rVV10 predicts that Ga5InTeSe5 (space group #8) has a G_Hill of 15.30 GPa, a Young's modulus (Voigt–Reuss–Hill average) of 39.00 GPa and a Poisson's ratio νH in the Hill approximation of 0.274.
r2SCAN predicts that BiAgF4 (space group #123) has a G_Hill of 25.98 GPa, a Young's modulus (Voigt–Reuss–Hill average) of 70.43 GPa, a C11 of 142.5 GPa, a C12 of 69.41 GPa, a C13 of 54.24 GPa and a C33 of 104.7 GPa.
PET-OMat-S (machine-learned potential) gives AlPdSr2 (space group #160) a G_Hill of 9.57 GPa, a Young's modulus (Voigt–Reuss–Hill average) of 26.41 GPa, a C11 of 48.53 GPa, a C12 of 30.54 GPa, a C13 of 28.12 GPa and a C33 of 62.29 GPa.
MACE-MPA-0 (machine-learned potential) predicts that AlIn2Sr2 (space group #12) has a G_Hill of 18.47 GPa, a Young's modulus (Voigt–Reuss–Hill average) of 46.25 GPa, a Poisson's ratio νH in the Hill approximation of 0.252, a polycrystalline longitudinal sound velocity of 3.476 km/s, a polycrystalline transverse sound velocity of 2.002 km/s and an elastic Debye temperature θD of 210.4 K.
MACE-MPA-0 (machine-learned potential) gives Co4Sb4TeS3 (space group #1) a G_Hill of 59.27 GPa, a Young's modulus (Voigt–Reuss–Hill average) of 149.3 GPa, a highest zone-center phonon frequency of the computed cell of 329.5 cm-1, an excess enthalpy over a mechanical mixture of P21/c CoSbS and P21/c CoSbTe of 47.51 meV atom⁻¹, a Poisson's ratio νH in the Hill approximation of 0.259 and a polycrystalline longitudinal sound velocity of 4.989 km/s.
PET-MAD-S 1.6 (machine-learned potential) gives RhScAs (space group #62) a G_Hill of 64.09 GPa, a Young's modulus (Voigt–Reuss–Hill average) of 164.2 GPa, a Poisson's ratio νH in the Hill approximation of 0.281, a polycrystalline longitudinal sound velocity of 5.265 km/s, a polycrystalline transverse sound velocity of 2.906 km/s and an elastic Debye temperature θD of 380.6 K.
PET-OMat-S (machine-learned potential) gives PtCo2Fe (space group #123) a G_Hill of 91.39 GPa, a Young's modulus (Voigt–Reuss–Hill average) of 225.9 GPa, a C11 of 224.8 GPa, a C12 of 122.9 GPa, a C13 of 100.8 GPa and a C33 of 194.1 GPa.
PET-OMat-S (machine-learned potential) gives Ga2Al4Ti9 (space group #8) a G_Hill of 41.96 GPa, a Young's modulus (Voigt–Reuss–Hill average) of 112.0 GPa, a highest zone-center phonon frequency of the computed cell of 343.6 cm-1, an excess enthalpy over a mechanical mixture of R-3m Ti3Al2 and R-3m Ti3Ga2 of -1.541 meV atom⁻¹, a Poisson's ratio νH in the Hill approximation of 0.334 and a polycrystalline longitudinal sound velocity of 6.078 km/s.